compound	space group	system	theory	remark	result	experimental value
potassium chloride	-	(001) slab, 12.5 Å slab	PBE+D3	-	electron affinity (EA) 1.16 eV	KCl (Fm-3m): electron affinity 0.413 eV
TiCoSi	Pnma, #62	-	MACE-MPA-0 (machine-learned potential)	-	atomic volume 13.1 Å^3/atom	-
PbSnO₂	P2₁/m, #11	-	rev-vdW-DF2	-	enthalpy of formation -1.36 eV atom⁻¹	-
CuAu-type NaBi	-	(110) slab, 9.6 Å slab	r2SCAN+rVV10	-	work function 3.02 eV	-
HfTaC2	R-3m	(11-20) surface, 7.9 Å film	LDA	doubtful	DOS near EF (about ±0.2 eV) 0.281 states/eV per atom	-
BiSb₃Se₃Te₃	Cm, #8	neutral Se interstitial (Seᵢ), 30-atom supercell, elemental reference states	PET-OMat-S+D3(BJ) (machine-learned potential)	-	defect formation enthalpy ΔHf 1.31 eV	-
ordered GaP₀.₈Sb₀.₂	I4̄m2, #119	-	PBEsol	-	me* 0.14 m_0	-
GeSb₂Se₄	R3m, #160	neutral Ge-on-Se antisite (GeSe) (next to 3 Sb), 28-atom supercell, elemental reference states	rev-vdW-DF2	-	defect formation enthalpy ΔHf 1.08 eV	-